Computed values

Crystal & Symmetry & Theory & Result & measured \\
\hline
Au$_3$Rb$_4$I$_7$ & R3m & GGA-PBE & calculated smallest direct gap 3.00 eV & - \\
VFeCsSe$_4$ & I$\bar{4}$ & r2SCAN meta-GGA & maximum magnetic moment on an individual atom 3.29 μB; magnetization 0.00 T; ferromagnetic stabilization energy relative to the lowest competing magnetic order -10.6 meV per magnetic atom & - \\
RhZr$_3$ & Cmcm & r2SCAN meta-GGA & crystal density 7.49 g/cc; cohesive energy E$_c$ 6.07 eV atom⁻¹; total DOS at the Fermi energy 0.978 per eV per atom & RhZr3 (amorphous): density = 7.56 g/cm³ (melt-spun metallic glass, nominal composition) \\
C$_2$NS$_2$Br$_3$ & P2$_1$/m & r²SCAN+D4 & calculated band-gap energy 1.0 eV & - \\
TiSiF6 & R-3 & r²SCAN+U & net magnetic moment μ 0.2 μB/atom & - \\
PbSiO3 & P212121 & HSE06 hybrid DFT & calculated band-gap energy 4.6 eV & - \\
Co$_8$Fe$_4$Zr & I4/mmm & r2SCAN meta-GGA & net magnetic moment μ 1.8 μB/atom & - \\
Li3CeAl6 & P6/mmm & GGA-PBE & net magnetic moment μ 0.0 μB/atom & - \\
NiGdSi$_2$ & Cmcm & r²SCAN+rVV10 & net magnetic moment μ 0.0 μB/atom & - \\
Rh$_3$La$_4$ & I$\bar{4}$3d & r2SCAN meta-GGA & crystal density 7.91 g/cc; decomposition energy (negative if stable) -5 meV/atom; cohesive energy E$_c$ 5.31 eV atom⁻¹; total DOS at the Fermi energy 0.73 per eV per atom & - \\
Li$_3$Ge & C2/m & GGA-PBE & average volume per atom 15 A^3/atom & - \\
Bi2Mn2Te5 & P-3m1 & r2SCAN meta-GGA & crystal density 6.88 g/cc; decomposition energy (negative if stable) 37 meV/atom; cohesive energy E$_c$ 2.86 eV atom⁻¹ & - \\